DFT results

gaseous RuO3F, name: fluorotrioxoruthenium | ωB97M-V//ωB97X-D3(BJ) | O 2p share of the extra electron's orbital in the relaxed anion: 55 % | Ru 4d share of the extra electron's orbital in the relaxed anion: 40 % | root-mean-square radius of the extra electron's orbital in the relaxed anion: 1.5 Å
aluminum nitride (AlN), Si incorporated on the N sublattice, charge 0, spin 1/2, about C1 symmetry, nucleus: Al with 3 N at 1.85 to 1.89 Å and 1 Si at 2.26 Å, 2.26 Å from the atom with the most spin | DD-PBE0 on HSE06 geometries | quadrupole coupling eQVzz/h of ²⁷Al: 5.24 MHz | net spin on the atom (in its Voronoi cell): 0.110 electrons
polar orthorhombic (Pca21) HfO2 with Gd on 6.25% of the cation sites and compensating vacancies on 1.56% of the O sites, (001) film at +3% biaxial strain, one quasi-random Hf30Gd2O63 cell, single domain, axis 1 the long one and 3 along the polarization as counted from fluorite | r²SCAN+rVV10 (remark: not checked against measurements) | elastic constant C44: 81 GPa | elastic constant C55: 39 GPa | elastic constant C66: 86 GPa
N-for-O substitution in amorphous Ga-Zn oxide with 1 Ga to every 5 Zn, parent site O, CN = 4: Ga (1.82 Å), Zn (1.94, 2.07, 2.11 Å) | r2SCAN meta-GGA (remark: a learned potential made the glass; not checked against measurements, and a related check on crystals missed; a single hole may be bound too weakly; one site in one model; includes a lasting rearrangement of the glass) | effective correlation energy U: 0.01 eV
silicon (Si), B at a substitutional site next to Fe in an interstitial position, charge +1, spin 2, about Cs symmetry, nucleus: Si with 1 B at 2.10 Å and 3 Si at 2.39 Å, 4.27 Å from the atom with the most spin | PBEsol on HSE06 geometries | net spin on the atom (in its Voronoi cell): 0.029 electrons
amorphous SiBCN (hydrogen content 8 at.%, cell composition Si₂₈B₂₄N₅₄C₈H₁₀), one triplet O2 molecule, site: bottleneck of one cell, ring atoms: 7 Si, 4 B, 11 N, center to nearest atom of undisturbed glass: 1.86 Å, closest contact: O–H 2.14 Å | rev-vdW-DF2 on r²SCAN+rVV10 geometries (remark: not checked against measurements; the glass is a bond-switching model; the search can miss sites where the gas takes an electron or reacts; for the intact gas, which may also react with the glass; counted from a lower form of the glass) | barrier to diffusion (highest point of the easiest path through the glass, relative to the lowest site): 1.18 eV
amorphous ternary oxide containing gallium and zinc in a mole ratio of 5 to 1, O atom (neighbours Ga at 1.85 Å (which has 4 O), Ga at 1.88 Å (3 O), Zn at 2.18 Å (5 O); 2.71 Å from the defect) at an O vacancy (charge 0; the missing O was bonded to 3 Ga; nearest metals Ga at 1.5 Å, Ga at 1.9 Å, Ga at 2.5 Å, Ga at 3.1 Å and Ga at 3.5 Å) | r2SCAN meta-GGA (remark: not checked against measurements; a learned potential made the glass; with the core hole its sign may differ) | initial-state O 1s binding-energy shift (relative to its element's mean in the defect-free film): -0.09 eV | initial-state O 1s binding-energy shift (relative to the same atom without the defect): -0.37 eV
Si₂H₆* → SiH₃SiH₂* + H* on acac-precovered Ir(111) (3.1 acac/nm²), 1.61 nm² cell, acac: acetylacetonate | r²SCAN+rVV10//rev-vdW-DF2 (remark: the same calculation in rev-vdW-DF2 missed its lab check on clean surfaces' barriers; the layer has a lower arrangement that the search missed; the barrier may be too high, as the path starts above the reactants' lowest state; the layer rearranges into a higher form than its reference, and a lower one may exist; the search may have missed a lower arrangement of the layer; the saddle is mainly another motion than the bond's breaking) | energy of the transition state relative to the gas-phase reactant: 0.09 eV